Calculated properties

SrAuCuGe2 (I-4m2); r2SCAN; lattice parameter a: 4.376 Å; lattice parameter c: 10.43 Å; crystal density: 8.208 g/cc; mean NN distance: 2.710 Å
monoclinic Sr3Al2P4 (C2/c); r2SCAN; lattice parameter a: 13.20 Å; lattice parameter b: 10.18 Å; lattice parameter c: 6.685 Å; crystal density: 3.260 g/cc; mean NN distance: 2.600 Å; lattice angle β of the conventional cell: 91.23 °